Calculated properties

With r2SCAN+U+rVV10, we obtain for Rb2MoIBr5 (I4mm) a nearest neighbours (Mo–Br) of 2.54 Å, a nearest neighbours (Mo–I) of 2.79 Å and a nearest neighbours (Rb–I) of 3.68 Å.

With DFT (r2SCAN), we obtain for Cu5Pt4Ni2 (P2/m) a nearest neighbours (Ni–Ni) of 2.30 Å, a nearest neighbours (Ni–Cu) of 2.43 Å, a nearest neighbours (Cu–Cu) of 2.45 Å, a nearest neighbours (Ni–Pt) of 2.61 Å and a nearest neighbours (Pt–Cu) of 2.61 Å.

With DFT (r2SCAN), we obtain for Sc8CSe3S4 (R-3m) a nearest neighbours (Sc–C) of 2.36 Å, a nearest neighbours (Sc–S) of 2.54 Å and a nearest neighbours (Sc–Se) of 2.70 Å.

With r2SCAN+U+rVV10, we obtain for MoTl3Br7 (Cm) a nearest neighbours (Mo–Br) of 2.61 Å and a nearest neighbours (Tl–Br) of 2.89 Å.

With r2SCAN+rVV10, we obtain for Bi2SnZn (I-42d) a nearest neighbours (Zn–Bi) of 2.71 Å and a nearest neighbours (Sn–Bi) of 2.92 Å.

With DFT (r2SCAN), we obtain for Os2HoSi2 (I4/mmm) a nearest neighbours (Os–Si) of 2.38 Å and a nearest neighbours (Ho–Os) of 3.17 Å.

With DFT (r2SCAN), we obtain for HfPuK2O6 (Fm-3m) a nearest neighbours (Pu–O) of 2.07 Å, a nearest neighbours (Hf–O) of 2.08 Å and a nearest neighbours (K–O) of 2.93 Å.

With r2SCAN+rVV10, we obtain for C9H8BrIOSe (P21) a nearest neighbours (H–O) of 1.00 Å, a nearest neighbours (C–H) of 1.08 Å, a nearest neighbours (C–C) of 1.33 Å, a nearest neighbours (C–Se) of 1.89 Å, a nearest neighbours (C–Br) of 1.90 Å and a nearest neighbours (C–I) of 2.11 Å.

With DFT (r2SCAN), we obtain for Pt6Ni5 (P1) a nearest neighbours (Ni–Ni) of 2.60 Å and a nearest neighbours (Ni–Pt) of 2.60 Å.

With r2SCAN+U+rVV10, we obtain for TiFr3Cl6 (C2/c) a nearest neighbours (Ti–Cl) of 2.44 Å and a nearest neighbours (Fr–Cl) of 3.52 Å.

Calculations on osmium tetrachloride (Cmmm) with r2SCAN+rVV10 yield a nearest neighbours (Os–Cl) of 2.26 Å.

Calculations on TiNiZnO4 (Imma) with r2SCAN+U yield a nearest neighbours (Ti–O) of 1.94 Å, a nearest neighbours (Zn–O) of 1.95 Å and a nearest neighbours (Ni–O) of 2.05 Å.